Computed values

hybrid DFT (HSE06) run on Gd2BiO2 (I4/mmm), +1.5% shear strain between [001] and [100] finished: D(E) averaged from about 0.2 eV below to about 0.2 eV above EF = 0.106 states/eV per atom, DOS spin polarization near EF = -1.56 %, largest local spin magnetic moment μ_spin = 6.932 Bohr magnetons, strain energy per atom = 0.332 meV/atom, shear stress σs = 0.339 GPa
DFT-PBEsol run on Ca2MgGeN (P4/mmm) finished: D(E) averaged from about 0.2 eV below to about 0.2 eV above EF = 0.482 states/eV per atom, polycrystalline shear modulus in the Voigt-Reuss-Hill approximation = 47.38 GPa, E_Hill = 114.5 GPa, elastic tensor component C11 = 120.4 GPa, elastic tensor component C12 = 17.89 GPa, elastic tensor component C13 = 46.68 GPa
OFR2 run on Cu3Au-type Ni3In, shear strain of +4.5% between the [001] and [110] directions finished: D(E) averaged from about 0.2 eV below to about 0.2 eV above EF = 0.859 states/eV per atom, average Fermi velocity = 2.589 10⁵ m/s, DOS spin polarization near EF = -57.78 %, largest local spin magnetic moment μ_spin = 0.277 Bohr magnetons, strain energy per atom = 8.482 meV/atom, shear stress σs = 4.847 GPa
DFT-PBEsol run on V3B2 (P4/mbm), (001) biaxial strain, ε = -0.8% finished: D(E) averaged from about 0.2 eV below to about 0.2 eV above EF = 0.357 states/eV per atom, strain energy per atom = 2.376 meV/atom, average in-plane stress (tensile positive) = -4.870 GPa
DFT (r2SCAN) run on Co7Ni3 (C2/m) finished: D(E) averaged from about 0.2 eV below to about 0.2 eV above EF = 0.849 states/eV per atom, DOS spin polarization near EF = -68.55 %, largest local spin magnetic moment μ_spin = 1.935 Bohr magnetons
mBEEF run on NiCoSi (P4/nmm), keeping the RuCoSi lattice finished: D(E) averaged from about 0.2 eV below to about 0.2 eV above EF = 0.627 states/eV per atom, DOS spin polarization near EF = -59.02 %, largest local spin magnetic moment μ_spin = 0.870 Bohr magnetons
AM05 run on body-centered cubic Mo, -1.2% uniaxial strain parallel to [001] finished: D(E) averaged from about 0.2 eV below to about 0.2 eV above EF = 0.614 states/eV per atom, average Fermi velocity = 8.084 10⁵ m/s, strain energy per atom = 3.302 meV/atom, uniaxial normal stress (compression negative) = -5.401 GPa
DFT (LDA) run on Ca5PdAg4 (P4/mmm), +1% uniaxial strain parallel to [100] finished: D(E) averaged from about 0.2 eV below to about 0.2 eV above EF = 0.586 states/eV per atom, strain energy per atom = 0.395 meV/atom, uniaxial normal stress (compression negative) = 0.410 GPa
HISS run on Zr2NiGeSi (C2/m) finished: D(E) averaged from about 0.2 eV below to about 0.2 eV above EF = 0.408 states/eV per atom
MS-B86bl run on Co2Al3 (P63/mmc), under 6 GPa finished: D(E) averaged from about 0.2 eV below to about 0.2 eV above EF = 0.741 states/eV per atom
DFT-PBEsol run on BaPbTa2O6 (P4/mmm) finished: D(E) averaged from about 0.2 eV below to about 0.2 eV above EF = 0.336 states/eV per atom
OFR2 run on SnPdTe3Se (P3m1) finished: D(E) averaged from about 0.2 eV below to about 0.2 eV above EF = 0.415 states/eV per atom